DFT results

With r²SCAN+rVV10, we obtain for antipolar orthorhombic (Pbca) Hf0.5Zr0.5O2 with Ho on 6.25% of the cation sites and compensating vacancies on 1.56% of the O sites (stress-free, one quasi-random Hf15Zr15Ho2O63 cell) an effective coordination number of Ho of 6.4, an average bond length lav of Ho of 2.257 angstrom, an effective coordination number of Hf of 6.8, an average bond length lav of Hf of 2.133 angstrom, an effective coordination number of Zr of 6.7 and an average bond length lav of Zr of 2.146 angstrom.